Computed values

## InGaZnO4 (amorphous, quench rate = 3 K/ps), Ga atom (bonded to 4 O; 2.43 Å from the defect) at interstitial H (charge -1; as a hydroxyl; nearest metals Ga at 2.4 Å, In at 2.5 Å, Zn at 2.6 Å, In at 2.6 Å and Ga at 3.5 Å)
HSE06 on r²SCAN geometries results
remark: such values missed their lab check; a learned potential made the glass; metals trap two of the electrons, and in HSE06 such forms are almost never as stable as charge +1; includes a lasting rearrangement of the glass
quadrupole coupling C_Q of ⁷¹Ga: -26.1 MHz